First-principles data

tetragonal InGa$_3$Al$_2$N$_6$ (space group P$\bar{4}$m2, tetragonal), N-site C (site 3 of 3), dopant: C, 16.7% by HSE06 => calculated HOMO-LUMO gap 0.000 eV
HfZr2Se6 (space group P-3m1) by PBE+D3(BJ) => calculated HOMO-LUMO gap 0.078 eV
trigonal Mo$_4$Se$_7$Te (space group P3m1, trigonal), neutral Se-site vacancy (site 3 of 7), supercell size: 48 atoms by r2SCAN+rVV10 => calculated HOMO-LUMO gap 0.023 eV
orthorhombic Cu$_2$S (space group Cmcm, orthorhombic), S-site As, 1 in every 8 substituted by LDA => calculated HOMO-LUMO gap 0.000 eV
monoclinic GeSiN$_2$O (space group Cm, monoclinic), Si-site Sb, 1 in every 6 substituted by HSE06@PBE => calculated HOMO-LUMO gap 1.425 eV, total spin moment m$_s$ of the cell 1 μB, highest spin magnetic moment among all atomic sites 0.191 μB
Si3Ge2Sn (space group P3m1), As substituting for Ge (next to 3 Ge and 1 Si), 1 in 8 by mBJ => calculated HOMO-LUMO gap 0.000 eV
zinc blende GaAs, neutral Ga-on-As antisite defect, supercell size: 32 atoms by PBE (remark: doubtful: the moment doesn't fit the electron count, so bands are partly filled on this k-mesh) => calculated HOMO-LUMO gap 0.000 eV
In2GaAlN4 (space group I-4), neutral In vacancy (site 1 of 2), 32-atom cell by PBEsol => calculated HOMO-LUMO gap 0.000 eV
hexagonal InGaSe$_2$ (space group P$\bar{6}$m2, hexagonal), neutral H at an interstitial site, supercell size: 32 atoms by PBE+D3(BJ) => calculated HOMO-LUMO gap 0.000 eV
hexagonal CdS, Cd-site Au, 1-in-18 doping, with -0.8% equibiaxial strain parallel to (0001) by PBE0 => calculated HOMO-LUMO gap 1.262 eV, total spin moment m$_s$ of the cell 1 μB, highest spin magnetic moment among all atomic sites 0.284 μB
trigonal Cd$_2$PI (space group P3m1, trigonal) by LDA => calculated HOMO-LUMO gap 0.000 eV
trigonal WMoSe$_2$Te$_2$ (space group P3m1, trigonal), neutral Se-on-W antisite defect, supercell size: 24 atoms by LDA => calculated HOMO-LUMO gap 0.000 eV
monoclinic SnSi$_4$Ge$_5$ (space group Cm, monoclinic), Ge-site As (next to 4 Si), 1 in every 15 substituted by PBE => calculated HOMO-LUMO gap 0.000 eV
tetragonal K$_4$IrO$_4$ (space group I4/m, tetragonal) by HSE06 => calculated HOMO-LUMO gap 2.288 eV, highest spin magnetic moment among all atomic sites 1.242 μB
tetragonal PbZnO$_2$ (space group P4/nmm, tetragonal), neutral O-site vacancy (next to 4 Pb), supercell size: 32 atoms by PBEsol => calculated HOMO-LUMO gap 0.174 eV
SnGeSSe (space group R3m), neutral Ge vacancy, 28-atom cell by PBEsol (remark: doubtful: it relaxed to a cell whose proportions differ from the given one's by over 8%) => calculated HOMO-LUMO gap 0.000 eV
tetragonal Ga$_3$AsSb$_2$ (space group I$\bar{4}$m2, tetragonal), neutral Sb-on-Ga antisite defect (next to 4 Sb), supercell size: 30 atoms by rSCAN => calculated HOMO-LUMO gap 0.053 eV
C, nanosheet by PBEsol+D3 => calculated HOMO-LUMO gap 0.000 eV
tetragonal HfZrSi$_2$S$_2$ (space group P4mm, tetragonal) by HSE06 => calculated HOMO-LUMO gap 0.031 eV
trigonal Cd$_5$HgS$_2$Se$_4$ (space group P3m1, trigonal), Cd-site In (site 4 of 5), dopant: In, 20% by r2SCAN => calculated HOMO-LUMO gap 0.000 eV
In2GaPAs2 (space group P3m1), Mg substituting for In (next to 3 As and 1 P), 1 in 8 by r2SCAN => calculated HOMO-LUMO gap 0.000 eV
β-Zr$_2$N$_2$S, S-site Sb, 1 in every 8 substituted by PBE => calculated HOMO-LUMO gap 0.000 eV
trigonal GeBi$_2$Sb$_2$Te$_7$ (space group P3m1, trigonal), Bi-site Sn (site 2 of 2), 1 in every 6 substituted by revPBE => calculated HOMO-LUMO gap 0.000 eV
rhombohedral TlAlSSe (space group R3m, rhombohedral), neutral Tl-on-Al antisite defect, supercell size: 28 atoms by vdW-DF-C09 => calculated HOMO-LUMO gap 0.098 eV
GeBi2Te4, neutral Bi-on-Te antisite (next to 3 Ge) in a sheet, under +1% of biaxial strain in its plane, 28-atom cell by PBEsol => calculated HOMO-LUMO gap 0.000 eV
trigonal HfAsI (space group P3m1, trigonal), neutral Hf self-interstitial, -1% biaxial epitaxial strain on (0001) (ordered-phase indexing), 27-atom simulation cell by WC => calculated HOMO-LUMO gap 0.000 eV
GaBNP (space group P-6m2), S substituting for N, 1 in 9 by PBEsol+D3(BJ) => calculated HOMO-LUMO gap 0.000 eV
Cu3BiSe2O8Cl (space group Pmmn) by HSEsol => calculated HOMO-LUMO gap 2.985 eV, highest spin magnetic moment among all atomic sites 0.729 μB
Li4Nb3Mn3Te2O16 (space group Cm), neutral Mn-on-Li antisite (site 4 of 4), 28-atom cell by PBE0 (remark: not the ground state) => calculated HOMO-LUMO gap 1.749 eV, total spin moment m$_s$ of the cell 20 μB, highest spin magnetic moment among all atomic sites 4.156 μB
Bi3Sb5 (space group R3m), neutral Bi vacancy, 32-atom cell by WC => calculated HOMO-LUMO gap 0.000 eV
trigonal Ge$_7$Si (space group P3m1, trigonal), Ge-site P (site 5 of 7), 1 in every 28 substituted by LDA => calculated HOMO-LUMO gap 0.000 eV
CdH$_2$O$_2$, O-site N in a sheet, 1 in every 14 substituted by HSE06+D3(BJ) => calculated HOMO-LUMO gap 1.641 eV, highest spin magnetic moment among all atomic sites 0.545 μB